Compound; Space group; Case; measured; Theory; Calculated energy band gap [eV]
C40 chromium disilicide; P6_222, hexagonal; under uniaxial strain of -3.6% in the [0001] direction; unstrained CrSi2 (C40, P6222): band gap = 0.35 eV (thermal gap, resistivity and Hall effect); PBE0-1/3; 2.69
TiHfS6; Pm, monoclinic; -; -; vdW-DF-C09; 0.53
ScCuSe2; Pmm2, orthorhombic; external pressure of 0.5 GPa; -; r2SCAN0; 3.13
AlCuNiTi; F-43m, cubic; ε_biax = +1% in the (001) plane, all other strains zero; -; vdW-DF-C09; 0.00